{"compound": "gaseous Mo(CH3O)I3", "method": "ωB97M-V//ωB97X-D3(BJ)", "remark": "the singlet is spin-contaminated, so the true gap may be twice this", "singlet–triplet splitting E(S) − E(T) [kJ/mol]": 32.7}
{"compound": "gaseous Ni(CH3C(O)O)Cl", "method": "PBE0-D3(BJ)//ωB97X-D3(BJ)", "remark": "the singlet is spin-contaminated, so the true gap may be twice this", "singlet–triplet splitting E(S) − E(T) [kJ/mol]": 40.0}